DFT results

* gaseous CrCpF, name: (cyclopentadienyl)fluorochromium: ωB97M-V//ωB97X-D3(BJ) Cr 3d component of the MO emptied upon vertical ionization 52 %, C 2p component of the MO emptied upon vertical ionization 38 %, F 2p component of the MO emptied upon vertical ionization 6 %, hole-orbital RMS radius (vertical ionisation) 1.6 Å